Computed values

CdZn4Se4Te (Imm2) (pressurized to 1.5 GPa) was studied in r2SCAN, where its lowest optical phonon frequency at Γ (imaginary shown as negative) equals 33.99 1/cm.
Ga3SbNAs3 (Amm2) was studied in PET-MAD-S 1.6 (machine-learned potential), where its lowest optical phonon frequency at Γ (imaginary shown as negative) equals 33.46 1/cm.
Mg2AuCu (Fm-3m) was studied in MACE-MPA-0 (machine-learned potential), where its lowest optical phonon frequency at Γ (imaginary shown as negative) equals 81.67 1/cm.
Within MACE-MPA-0 (machine-learned potential), AgCu2 (P6_3/mmc) is found to have a lowest optical phonon frequency at Γ (imaginary shown as negative) of 43.67 1/cm.
Within r2SCAN, Ga5Al3N8 (R3m) is found to have a lowest optical phonon frequency at Γ (imaginary shown as negative) of 65.95 1/cm, a mean κ_lat (T = 300 K) of 116.3 W/mK, a basal-plane (⊥ c) lattice thermal conductivity at room temperature of 143.1 W/mK, a lattice thermal conductivity in the c direction at room temperature of 62.64 W/mK and a direction-averaged lattice contribution to the thermal conductivity at room temperature with every element isotopically pure of 132.3 W/mK.
Sr2CdO3 (I4/mmm) (pressurized to 8 GPa) was studied in PBEsol (remark: doubtful), where its lowest optical phonon frequency at Γ (imaginary shown as negative) equals 90.23 1/cm.
In4S2Te3Se (P1) (+2% (010) biaxial strain) was studied in PBEsol, where its lowest optical phonon frequency at Γ (imaginary shown as negative) equals 30.61 1/cm.
Within r2SCAN, NiAg2Sn2 (P-6m2) is found to have a lowest optical phonon frequency at Γ (imaginary shown as negative) of 69.06 1/cm.
Within SevenNet-0 (machine-learned potential), AgCuSn (P-6m2) is found to have a lowest optical phonon frequency at Γ (imaginary shown as negative) of 26.85 1/cm.
Cu2GeTe3 (Imm2) (-0.75% uniaxial strain along [001]) was studied in r2SCAN, where its lowest optical phonon frequency at Γ (imaginary shown as negative) equals 48.57 1/cm.
Within PET-MAD-S 1.6+D3(BJ) (machine-learned potential), In4AlGaP2As4 (Cm) (+0.75% (001) biaxial strain) is found to have a lowest optical phonon frequency at Γ (imaginary shown as negative) of 44.87 1/cm.
Within r2SCAN, FeNi3Al4 (P4/mmm) (+1.2% (100) biaxial strain) is found to have a lowest optical phonon frequency at Γ (imaginary shown as negative) of 124.1 1/cm.
Within HISS, InAl3P3As (P3m1) is found to have a lowest optical phonon frequency at Γ (imaginary shown as negative) of 62.14 1/cm.
VIr2Zn (P4/mmm) (pressurized to 8 GPa) was studied in HSE06, where its lowest optical phonon frequency at Γ (imaginary shown as negative) equals 83.97 1/cm.
Zn5NiO6 (C2/m) (shear strain of +1.5% between the [100] and [010] directions) was studied in rigid-ion Morse (force field), where its lowest optical phonon frequency at Γ (imaginary shown as negative) equals 154.0 1/cm.
KC2S2 (I4/mmm) was studied in PET-MAD-S 1.6 (machine-learned potential), where its lowest optical phonon frequency at Γ (imaginary shown as negative) equals 70.86 1/cm.
Within PBEsol, K2EuCdBiSb (I2_12_12_1) is found to have a lowest optical phonon frequency at Γ (imaginary shown as negative) of 44.70 1/cm.
Within PBEsol, LaRuAsO (P4/nmm) is found to have a lowest optical phonon frequency at Γ (imaginary shown as negative) of 63.15 1/cm.
Within PBEsol, NbIrGe (P-6m2) is found to have a lowest optical phonon frequency at Γ (imaginary shown as negative) of 108.4 1/cm, a ρ_ab (phonon-limited, 300 K) of 20.12 μΩ·cm, a phonon-limited electrical resistivity ρ_c at room temperature of 30.05 μΩ·cm, an electron-phonon coupling constant λ of 0.290 and an electronic mean free path at room temperature of 10.53 nm.
Within PET-MAD-S 1.6 (machine-learned potential), MgCd2ZnTe4 (I-4) is found to have a lowest optical phonon frequency at Γ (imaginary shown as negative) of 44.78 1/cm, a mean κ_lat (T = 300 K) of 5.815 W/mK, a basal-plane (⊥ c) lattice thermal conductivity at room temperature of 5.880 W/mK, a lattice thermal conductivity in the c direction at room temperature of 5.684 W/mK and a direction-averaged lattice contribution to the thermal conductivity at room temperature with every element isotopically pure of 5.923 W/mK.
Au2Ag3In (P-6m2) was studied in SevenNet-l3i5 (machine-learned potential), where its lowest optical phonon frequency at Γ (imaginary shown as negative) equals 25.30 1/cm.
Be3CdZn2S6 (P3m1) was studied in r2SCAN, where its lowest optical phonon frequency at Γ (imaginary shown as negative) equals 38.22 1/cm, its mean κ_lat (T = 300 K) equals 10.37 W/mK, its basal-plane (⊥ c) lattice thermal conductivity at room temperature equals 13.37 W/mK and its direction-averaged lattice contribution to the thermal conductivity at room temperature with every element isotopically pure equals 10.82 W/mK.
Within PBEsol, V4GaSnC2 (P-6m2) is found to have a lowest optical phonon frequency at Γ (imaginary shown as negative) of 85.01 1/cm.
RbMgH2F (P4/mmm) (+0.75% axial strain in the [110] direction) was studied in r2SCAN, where its lowest optical phonon frequency at Γ (imaginary shown as negative) equals 159.4 1/cm, its orientationally averaged electronic relative permittivity ε_r,∞ equals 2.856 and its directionally averaged long-wavelength refractive index equals 1.690.